DFT results

Within DFT (PBEsol), an isolated sheet of InGaTe2 (remark: doubtful) is found to have an ionization potential of 5.38 eV.
the (010) Pb3SnS4 surface (space group No. 11) (10.3-Å-thick slab) was studied in r²SCAN+rVV10, where its ionization potential equals 4.48 eV.
The (100) surface of YBiV2O8 (space group I-4m2) (10.8 Å film) was studied in LDA+U, where its ionization potential equals 7.55 eV.
Within HSE06 hybrid DFT, the (100) CsCdAs surface (space group No. 129) (11.5-Å-thick slab) is found to have an ionization potential of 3.18 eV.
Within r2SCAN meta-GGA, the (010) Ga3Al2N2P3 surface (space group No. 8) (3.6-Å-thick slab) is found to have an ionization potential of 6.05 eV.
Within HSE06 hybrid DFT, the (010) LuH2O2Cl surface (space group No. 11) (6.9-Å-thick slab) is found to have an ionization potential of 8.20 eV.
Within r²SCAN+rVV10, the (010) scandium aluminate surface (space group No. 11) (9.7-Å-thick slab) is found to have an ionization potential of 5.65 eV.
the (110) Al2SiSe surface (space group No. 122) (4.0-Å-thick slab) was studied in HSE03, where its ionization potential equals 5.51 eV.